DFT results

Ir(100) with adsorbed N2H4 | r2SCAN+rVV10//rev-vdW-DF2 (remark: the same calculation in rev-vdW-DF2 missed its lab check) | adsorption energy E_ads (negative = bound): -2.23 eV | formation energy w.r.t. NH3(g) + H2(g): -0.18 eV
gas-phase dissociative ionization e⁻ + MgCp(OtBu) → Mg(OtBu) + Cp⁺ + 2 e⁻ | PBE0-D3(BJ)//ωB97X-D3(BJ) (remark: not checked against measurements) | thermodynamic energy threshold E_thr at 0 K: 11.64 eV